With PBEsol on r2SCAN geometries, we obtain for a Mn-on-Ti substitution (MnTi) in Ti2CN [I4_1/amd] (ordered phase of the alloy) an atomic magnetic moment of manganese of 1.74 μB. With r2SCAN, we obtain for vacancy-mediated Mn diffusion in Hf [P6_3/mmc] (replacing hafnium, with a hafnium-site vacancy as its partner) a local magnetic moment on Mn in the transition state of 3.98 μB, a saddle-point relaxation volume of -11.6 Å^3 and a shortest Mn-Hf interatomic distance at the saddle point of 2.66 Å. With r2SCAN, we obtain for the Mn_Cu-F_i pair in CuAl2 [I4/mcm] (θ phase, supercell of 96 sites, pair separation 4.59 Å, no common host neighbour, F coordinated by 2 Al) (remark: the functionals find different magnetic states) an atomic magnetic moment of manganese of 2.79 μB and an atomic magnetic moment of fluorine of 0.00 μB. Calculations on a Mn-on-Mo substitution (MnMo) in Mo2C [Pbcn] with RPBE on r2SCAN geometries yield an atomic magnetic moment of manganese of 2.63 μB. Calculations on the Mn-Ti complex formed by replacing two Cu atoms with one Mn and one Ti in Cu [Fm-3m] (4.40 Å pair in a 108-site cell, parent sites 4.37 Å apart, 2 host atoms common to both first shells) with r2SCAN yield an atomic magnetic moment of manganese of 3.91 μB and an atomic magnetic moment of titanium of 0.12 μB. Calculations on a Mn-on-Al substitution (MnAl) in NiAl [Pm-3m] (CsCl structure, 108-atom host supercell) with r2SCAN yield an atomic magnetic moment of manganese of 3.78 μB. With PBEsol on r2SCAN geometries, we obtain for interstitial Mn (Mn_i) diffusion in V2AlC [P6_3/mmc] a magnetic moment of Mn in the lowest-energy state of 0.68 μB.